{"compound": "WAl5 intermetallic", "space_group": "#182", "system": "Lu substitutional on W, sublattice concentration 1/8", "method": "LAK", "electronic DOS in a window of about ±0.4 eV centered on the Fermi energy [states/eV per atom]": 0.228}